{"formula": "Al7GaN8", "sg": "Cm", "case": "W at the Ga position, alloy with an ordered atomic arrangement", "xc": "r2SCAN with HSE06 band edges", "remark": "a charge may not be stable", "lowest stable charge [e]": -2}
{"formula": "wurtzite CdSe", "sg": "P63mc", "case": "Sb at the Cd position", "xc": "r2SCAN+rVV10 with HSE06 band edges", "remark": "a further charge may be stable", "lowest stable charge [e]": 0.00}
{"formula": "ZrO2", "sg": "Pca21", "case": "Co in an interstitial position", "xc": "r2SCAN with HSE06 band edges", "remark": "a lower state may be missing; a further charge may be stable", "lowest stable charge [e]": -1}
{"formula": "AlSb", "case": "Co at the Al position", "xc": "r2SCAN+rVV10 with HSE06 band edges", "remark": "a charge may not be stable; a further charge may be stable; this method missed its lab check", "lowest stable charge [e]": -2}